Simulation summary

Crystal  Symmetry  Case  Method  Remark  Calculated band gap [eV]  observed
PtPdSe4  P21/c, #14  -  r2SCAN  doubtful: the gap is so narrow that the bands may be crossed or inverted  0.12  -
SiO2  Ima2, #46  -  PBE  -  5.62  SiO2 (phase not stated): band gap = 9.0 eV (indirect)
In2GaSb2Bi  Imm2, #44  -3% [001] uniaxial strain  PBE+D3(BJ)  -  0.00  -
h-BN  P63/mmc, #194  -3% [1-100] uniaxial strain  LDA  -  3.47  unstrained BN (h-BN, P63/mmc): band gap = 6.1 eV
BaSr2Sn3O9  P4/mmm  +2.4% uniaxial strain along [110]  HSE06@PBE  -  2.68  -
Zr6NiTe2  P-62m, #189  biaxial ε∥ = +1.2%, (0001) plane  RPBE  -  0.00  -
tetragonal perovskite PbTiO3  -  biaxial ε∥ = -2%, (110) plane  PBE0  -  3.84  -
antifluorite Li2S  -  +2% biaxial strain parallel to (001), zero out-of-plane strain  GW (G0W0@PBE)  -  4.93  -